Computed values

formula, space group, system, method, result
AuNiF₆, #148, -, r2SCAN, density of states within about 0.4 eV of the Fermi energy 0.342 states/eV per atom; spin polarization near E_F -97.68 %; maximum atom-resolved spin moment 1.750 Bohr magnetons
Li₂CeN₂, #164, -, r2SCAN+D4, harmonic average of the effective mass of holes over crystal directions 0.994 m0
NiPt, #51, pressurized to 6 GPa, PBEsol+DMFT, highest long-lived on-site d-electron moment in the paramagnetic (PM) phase 0.348 Bohr magnetons; largest equal-time local magnetic moment of any d shell 1.066 Bohr magnetons; quasi-particle mass in units of the bare band mass 1.650
Zr₂TiS₂Se₄, #156, -, HSEsol, calculated band-gap energy 0.5 eV